First-principles data

HSE06@PBE run on gallium phosphide (GaP), (110) surface, 9.6 Å thick film finished: ionization potential = 5.75 eV [observed: ionisation energy 5.98 eV (single crystal, (110) face, 1x1 surface)]
DFT-LDA run on Li₃Cl₂I (I4/mmm) finished: directionally averaged hole effective mass (harmonic mean) = 0.568 m0
HSE06 hybrid DFT run on SnScSbTe4, sheet (remark: doubtful: the step to a band edge, which was taken from another method's bands, may not hold here) finished: ionization potential = 4.27 eV
DFT (PBEsol) run on germanium monosulfide (GeS) (R3m), (112̄0) surface, 5.6 Å thick film finished: avg. NN distance r_NN = 2.335 Å, vertical distance between the film's topmost and bottommost nuclei = 3.551 Å, shortest interatomic distance = 2.209 Å
DFT-LDA run on SnSSe (P3m1), sheet, thickness 1 layer (remark: doubtful) finished: CBM depth below vacuum = 5.29 eV
DFT-LDA run on Si₄GeSn₃ (P2) finished: formation energy per atom = 0.12 eV/atom
optB88-vdW run on FeCo₂, (001) film, ~8 Å slab cut parallel to the {0001} planes of the hexagonal parent structure finished: total magnetic moment per atom = 1.92 μ_B/atom
DFT (PBEsol) run on SnBi₂Te₄, I_Te center (6-fold site) in a sheet, doped with 6.25% iodine finished: electron work function = 4.09 eV